We ran r2SCAN on trigonal Mg4As2S (P3m1) (P3m1 site ordering, fraction of unlike pairs = 50%) (remark: doubtful: it includes the strain energy of another functional's geometry) and found that its E − E(P-6m2 order, 100% unlike pairs) is 83.21 meV/atom.